Simulation summary

[a collision-limit estimate on r²SCAN-D4//PBE0-D3(BJ)] the gas-phase reaction SiH2(OH2) → SiH2 + H2O (remark: not checked against measurements): maximum possible log10 k∞ at 200 °C, k∞ in s⁻¹ = 8.6, maximum possible log10 k∞ at 300 °C, k∞ in s⁻¹ = 9.9, maximum possible log10 k∞ at 400 °C, k∞ in s⁻¹ = 10.8
[a collision-limit estimate on r²SCAN-D4//PBE0-D3(BJ)] the gas-phase reaction Ge(nBu)Cl3 → GeCl3 + nBu (remark: not checked against measurements): maximum possible log10 k∞ at 200 °C, k∞ in s⁻¹ = -11.7, maximum possible log10 k∞ at 300 °C, k∞ in s⁻¹ = -6.1, maximum possible log10 k∞ at 400 °C, k∞ in s⁻¹ = -2.1
[a collision-limit estimate on PBE0-D3(BJ)] gas-phase reaction Hf(OMe)4(OH2) → Hf(OMe)4 + H2O (remark: not checked against measurements): maximum possible log10 k∞ at 200 °C, k∞ in s⁻¹ = 12.5
[a collision-limit estimate on PBE0-D3(BJ)] gas-phase reaction Ba(OAc)2 → Ba(OAc) + OAc (remark: not checked against measurements): maximum possible log10 k∞ at 200 °C, k∞ in s⁻¹ = -36.6, maximum possible log10 k∞ at 300 °C, k∞ in s⁻¹ = -27.0, maximum possible log10 k∞ at 400 °C, k∞ in s⁻¹ = -20.2
[a collision-limit estimate on ωB97M(2)//PBE0-D3(BJ)] gas-phase reaction SnMe3(NHMe) → SnMe3 + NHMe (remark: not checked against measurements): maximum possible log10 k∞ at 200 °C, k∞ in s⁻¹ = -14.2, maximum possible log10 k∞ at 300 °C, k∞ in s⁻¹ = -8.5, maximum possible log10 k∞ at 400 °C, k∞ in s⁻¹ = -4.5
[a collision-limit estimate on CCSD(T)//PBE0-D3(BJ)] gas-phase reaction MgCl(SMe) → MgCl + SMe (remark: not checked against measurements): maximum possible log10 k∞ at 200 °C, k∞ in s⁻¹ = -16.7, maximum possible log10 k∞ at 300 °C, k∞ in s⁻¹ = -10.8, maximum possible log10 k∞ at 400 °C, k∞ in s⁻¹ = -6.6
[a collision-limit estimate on r²SCAN-D4//PBE0-D3(BJ)] gas-phase reaction TiMe3 → TiMe2 + Me (remark: not checked against measurements): maximum possible log10 k∞ at 200 °C, k∞ in s⁻¹ = -10.8, maximum possible log10 k∞ at 300 °C, k∞ in s⁻¹ = -5.8, maximum possible log10 k∞ at 400 °C, k∞ in s⁻¹ = -2.3
[a collision-limit estimate on ωB97M(2)//PBE0-D3(BJ)] gas-phase reaction Li(NEtMe) → Li + NEtMe (remark: not checked against measurements): maximum possible log10 k∞ at 200 °C, k∞ in s⁻¹ = -10.1, maximum possible log10 k∞ at 300 °C, k∞ in s⁻¹ = -5.5, maximum possible log10 k∞ at 400 °C, k∞ in s⁻¹ = -2.2
[a collision-limit estimate on PBE0-D3(BJ)] gas-phase reaction AuCl(NMe3) → AuCl + NMe3 (remark: not checked against measurements): maximum possible log10 k∞ at 200 °C, k∞ in s⁻¹ = -3.7, maximum possible log10 k∞ at 300 °C, k∞ in s⁻¹ = 0.1, maximum possible log10 k∞ at 400 °C, k∞ in s⁻¹ = 2.8
[a collision-limit estimate on ωB97M(2)//PBE0-D3(BJ)] gas-phase reaction AlCp3 → AlCp2 + Cp (remark: not checked against measurements): maximum possible log10 k∞ at 200 °C, k∞ in s⁻¹ = -10.5, maximum possible log10 k∞ at 300 °C, k∞ in s⁻¹ = -5.3, maximum possible log10 k∞ at 400 °C, k∞ in s⁻¹ = -1.6
[a collision-limit estimate on CCSD(T)//PBE0-D3(BJ)] gas-phase reaction Mo(EtCp)(CO)2(NO) → Mo(EtCp)(CO)2 + NO (remark: not checked against measurements; a ground state's spin is unsure): maximum possible log10 k∞ at 200 °C, k∞ in s⁻¹ = -19.5, maximum possible log10 k∞ at 300 °C, k∞ in s⁻¹ = -12.7, maximum possible log10 k∞ at 400 °C, k∞ in s⁻¹ = -8.0
[a collision-limit estimate on PBE0-D3(BJ)] the gas-phase reaction Si(NCO)4 → Si(NCO)3 + NCO (remark: not checked against measurements): maximum possible log10 k∞ at 200 °C, k∞ in s⁻¹ = -36.3, maximum possible log10 k∞ at 300 °C, k∞ in s⁻¹ = -26.5, maximum possible log10 k∞ at 400 °C, k∞ in s⁻¹ = -19.7
[a collision-limit estimate on ωB97M-V//PBE0-D3(BJ)] gas-phase reaction Sc(iPr)Cl2 → ScCl2 + iPr (remark: not checked against measurements): maximum possible log10 k∞ at 200 °C, k∞ in s⁻¹ = -9.2, maximum possible log10 k∞ at 300 °C, k∞ in s⁻¹ = -4.3, maximum possible log10 k∞ at 400 °C, k∞ in s⁻¹ = -0.8
[a collision-limit estimate on CCSD(T)//PBE0-D3(BJ)] gas-phase reaction Mo(CO)6 → Mo(CO)5 + CO (remark: not checked against measurements): maximum possible log10 k∞ at 200 °C, k∞ in s⁻¹ = 1.2, maximum possible log10 k∞ at 300 °C, k∞ in s⁻¹ = 4.2, maximum possible log10 k∞ at 400 °C, k∞ in s⁻¹ = 6.4
[a collision-limit estimate on ωB97M-V//PBE0-D3(BJ)] gas-phase reaction NbOF3 → NbOF2 + F (remark: not checked against measurements): maximum possible log10 k∞ at 200 °C, k∞ in s⁻¹ = -48.3, maximum possible log10 k∞ at 300 °C, k∞ in s⁻¹ = -36.8, maximum possible log10 k∞ at 400 °C, k∞ in s⁻¹ = -28.7
[a collision-limit estimate on r²SCAN-D4//PBE0-D3(BJ)] the gas-phase reaction Sb(iBu)Cl2 → SbCl2 + iBu (remark: not checked against measurements): maximum possible log10 k∞ at 200 °C, k∞ in s⁻¹ = -4.2, maximum possible log10 k∞ at 300 °C, k∞ in s⁻¹ = 0.1, maximum possible log10 k∞ at 400 °C, k∞ in s⁻¹ = 3.0
[a collision-limit estimate on ωB97M(2)//PBE0-D3(BJ)] gas-phase reaction TeF2 → TeF + F (remark: not checked against measurements; spin-orbit coupling is treated only roughly): maximum possible log10 k∞ at 200 °C, k∞ in s⁻¹ = -23.3, maximum possible log10 k∞ at 300 °C, k∞ in s⁻¹ = -16.4, maximum possible log10 k∞ at 400 °C, k∞ in s⁻¹ = -11.6
[a collision-limit estimate on CCSD(T)//PBE0-D3(BJ)] gas-phase reaction [Ag(OEt)]2 → 2 Ag(OEt) (remark: not checked against measurements): maximum possible log10 k∞ at 200 °C, k∞ in s⁻¹ = -0.6, maximum possible log10 k∞ at 300 °C, k∞ in s⁻¹ = 2.9, maximum possible log10 k∞ at 400 °C, k∞ in s⁻¹ = 5.4
[a collision-limit estimate on PBE0-D3(BJ)] gas-phase reaction WBr3 → WBr2 + Br (remark: not checked against measurements; a ground state's spin is unsure): maximum possible log10 k∞ at 200 °C, k∞ in s⁻¹ = -23.1, maximum possible log10 k∞ at 300 °C, k∞ in s⁻¹ = -16.1, maximum possible log10 k∞ at 400 °C, k∞ in s⁻¹ = -11.2
[a collision-limit estimate on PBE0-D3(BJ)] gas-phase reaction TeCl(OH) → TeCl + OH (remark: not checked against measurements; spin-orbit coupling is treated only roughly): maximum possible log10 k∞ at 200 °C, k∞ in s⁻¹ = -11.9, maximum possible log10 k∞ at 300 °C, k∞ in s⁻¹ = -6.9, maximum possible log10 k∞ at 400 °C, k∞ in s⁻¹ = -3.4
[a collision-limit estimate on ωB97M(2)//PBE0-D3(BJ)] gas-phase reaction BH2(NH2) → BH2 + NH2 (remark: not checked against measurements): maximum possible log10 k∞ at 200 °C, k∞ in s⁻¹ = -47.4, maximum possible log10 k∞ at 300 °C, k∞ in s⁻¹ = -35.9, maximum possible log10 k∞ at 400 °C, k∞ in s⁻¹ = -27.8
[a collision-limit estimate on ωB97M-V//PBE0-D3(BJ)] gas-phase reaction Ti(NMe2)(OiPr)3 → Ti(NMe2)(OiPr)2 + OiPr (remark: not checked against measurements; unsure, as CCSD(T) disagrees): maximum possible log10 k∞ at 200 °C, k∞ in s⁻¹ = -23.6, maximum possible log10 k∞ at 300 °C, k∞ in s⁻¹ = -15.8, maximum possible log10 k∞ at 400 °C, k∞ in s⁻¹ = -10.4
[a collision-limit estimate on ωB97M-V//PBE0-D3(BJ)] gas-phase reaction Ag(hfac)(PEt3) → Ag(hfac) + PEt3, hfac: hexafluoroacetylacetonato (remark: not checked against measurements): maximum possible log10 k∞ at 200 °C, k∞ in s⁻¹ = -0.4, maximum possible log10 k∞ at 300 °C, k∞ in s⁻¹ = 3.0, maximum possible log10 k∞ at 400 °C, k∞ in s⁻¹ = 5.4
[a collision-limit estimate on ωB97M(2)//PBE0-D3(BJ)] gas-phase reaction InH2(OMe) → InH2 + OMe (remark: not checked against measurements): maximum possible log10 k∞ at 200 °C, k∞ in s⁻¹ = -18.8, maximum possible log10 k∞ at 300 °C, k∞ in s⁻¹ = -12.5, maximum possible log10 k∞ at 400 °C, k∞ in s⁻¹ = -8.0
[a collision-limit estimate on ωB97M-V//PBE0-D3(BJ)] gas-phase reaction Cu(acac)(CO) → Cu(acac) + CO, acac: acetylacetonato (remark: not checked against measurements): maximum possible log10 k∞ at 200 °C, k∞ in s⁻¹ = 2.7, maximum possible log10 k∞ at 300 °C, k∞ in s⁻¹ = 5.3, maximum possible log10 k∞ at 400 °C, k∞ in s⁻¹ = 7.1
[a collision-limit estimate on CCSD(T)//PBE0-D3(BJ)] gas-phase reaction Hf(NMe2)3(OEt) → Hf(NMe2)2(OEt) + NMe2 (remark: not checked against measurements): maximum possible log10 k∞ at 200 °C, k∞ in s⁻¹ = -23.9, maximum possible log10 k∞ at 300 °C, k∞ in s⁻¹ = -16.4, maximum possible log10 k∞ at 400 °C, k∞ in s⁻¹ = -11.1
[a collision-limit estimate on r²SCAN-D4//PBE0-D3(BJ)] gas-phase reaction BBr3(PH3) → BBr3 + PH3 (remark: not checked against measurements; at the collision or kT/h limit): maximum possible log10 k∞ at 300 °C, k∞ in s⁻¹ = 13.1
[a collision-limit estimate on r²SCAN-D4//PBE0-D3(BJ)] the gas-phase reaction Pt(iPr-fmd)2 → Pt(iPr-fmd) + iPr-fmd, iPr-fmd: N,N'-diisopropylformamidinato (remark: not checked against measurements): maximum possible log10 k∞ at 200 °C, k∞ in s⁻¹ = -25.7, maximum possible log10 k∞ at 300 °C, k∞ in s⁻¹ = -17.3, maximum possible log10 k∞ at 400 °C, k∞ in s⁻¹ = -11.5
[a collision-limit estimate on r²SCAN-D4//PBE0-D3(BJ)] gas-phase reaction CH3Br → CH3 + Br (remark: not checked against measurements): maximum possible log10 k∞ at 200 °C, k∞ in s⁻¹ = -13.9, maximum possible log10 k∞ at 300 °C, k∞ in s⁻¹ = -8.6, maximum possible log10 k∞ at 400 °C, k∞ in s⁻¹ = -4.8
[a collision-limit estimate on PBE0-D3(BJ)] gas-phase reaction TaF4(NMe2) → TaF3(NMe2) + F (remark: not checked against measurements): maximum possible log10 k∞ at 200 °C, k∞ in s⁻¹ = -45.4, maximum possible log10 k∞ at 300 °C, k∞ in s⁻¹ = -34.5, maximum possible log10 k∞ at 400 °C, k∞ in s⁻¹ = -26.7
[a collision-limit estimate on ωB97M-V//PBE0-D3(BJ)] the gas-phase reaction In(CH2Ph)Cl2 → InCl2 + CH2Ph (remark: not checked against measurements): maximum possible log10 k∞ at 200 °C, k∞ in s⁻¹ = -4.2, maximum possible log10 k∞ at 300 °C, k∞ in s⁻¹ = 0.0, maximum possible log10 k∞ at 400 °C, k∞ in s⁻¹ = 2.9
[a collision-limit estimate on ωB97M(2)//PBE0-D3(BJ)] the gas-phase reaction Mo(CO)5(py) → Mo(CO)5 + pyridine, py: pyridine (remark: not checked against measurements): maximum possible log10 k∞ at 200 °C, k∞ in s⁻¹ = 2.6, maximum possible log10 k∞ at 300 °C, k∞ in s⁻¹ = 5.4, maximum possible log10 k∞ at 400 °C, k∞ in s⁻¹ = 7.4